| Crystal | System | Method | Remark | Result |
|---|---|---|---|---|
| free pair of neutral palladium and rhenium atoms | lowest-lying state found, central collision (b = 0), energy in the centre-of-mass frame | scalar-relativistic LDA | not checked against measurements; lacks spin-orbit coupling, which matters here | minimum interatomic separation R_min in a collision at 1 eV 1.813 Å; minimum interatomic separation R_min in a collision at 3 eV 1.744 Å; minimum interatomic separation R_min in a collision at 10 eV 1.599 Å; minimum interatomic separation R_min in a collision at 30 eV 1.407 Å; minimum interatomic separation R_min in a collision at 100 eV 1.175 Å |
| non-crystalline Al₂O₃ with 7.2 surface OH groups per square nanometer | reaction O-H* + WCl5 → O-WCl4* + HCl at a full inhibitor layer of aniline (bound by aniline + OH* → C6H6N* + H2O; 4.5 per nm²), less one molecule per cell,, 1.11 nm² slab cell, gas phase at 10 Pa | transition-state theory on optB88-vdW//r²SCAN+rVV10 | not checked against measurements; a surface atom is drawn up, over an unknown barrier; an unconfirmed saddle; one patch of a glass that a learned potential made; the slab has a lower form; with estimated vibrations | log k (base 10, k in s⁻¹) for the surface reaction from the adsorbed state at 400 °C -0.8 |
| monoclinic HfO₂, space group P21/c, doped with strontium (3.12% of cation sites) and containing 1.56% compensating oxygen vacancies | in-plane cell vectors of the polar phase's (001) plane scaled by 0% biaxial strain, own orientation of lowest energy, one special quasi-random Hf₃₁SrO₆₃ cell | HSE06 on r²SCAN+rVV10 geometries | not checked against measurements | calculated band gap E_g (counting any defect levels) 5.5 eV |
| clean amorphous InGaZnO₄ | surface Zn atom (bonded to 3 O, and to N of the adsorbate; 1.5 Å below the adsorbate-free surface's top heavy atom) beside intact adsorbed trisilylamine, at a coverage of 0.86/nm² | PBEsol ΔSCF on r²SCAN+rVV10 geometries | its lab check passed, but had no case like this; one small patch, and a learned potential made the glass; at best metastable, as a reacted form is lower | Zn 2p3/2 CLS relative to the substrate component 0.28 eV |
| a-In–Ga–Zn–O with cation ratio In:Ga:Zn = 4:1:1 | O atom (bonded to 4 In; 3.05 Å from the defect) at an O vacancy holding two H (charge 0; as two H on metals; the missing O was bonded to 3 In and 1 Zn; nearest metals In at 2.1 Å, In at 2.1 Å, In at 2.1 Å, In at 3.3 Å and In at 3.8 Å) | r2SCAN meta-GGA | not checked against measurements; a learned potential made the glass; includes a lasting rearrangement of the glass; with the core hole its sign may differ | O 1s binding energy shift in the initial-state approximation, relative to the O mean in the pristine film 0.00 eV; O 1s binding energy shift in the initial-state approximation, relative to the same atom without the defect -0.07 eV |
| gaseous PH | name: phosphorus monohydride | CCSD(T)//ωB97X-D3(BJ) | not checked against measurements | vertical ionization energy 10.13 eV; first adiabatic ionization energy 10.13 eV; electron affinity at the fixed neutral geometry 0.96 eV; adiabatic electron affinity 0.97 eV; anion vertical electron detachment energy (VEDE) 0.96 eV |
| a-In–Ga–Zn–O with cation ratio In:Ga:Zn = 10:1:1 | O atom (bonded to 3 In and 1 Zn at 2.01 to 2.26 Å), quenched structure 4, no defects | r²SCAN with semicore states | such values missed their lab check; a learned potential made the glass | NQCC C_Q for ¹⁷O -2.69 MHz |
| the gas-phase dissociative ionization e⁻ + MgBr(NH2) → MgBr + NH2⁺ + 2 e⁻ | - | B2GP-PLYP-D3(BJ)//ωB97X-D3(BJ) | not checked against measurements | thermochemical threshold at 0 K 14.54 eV |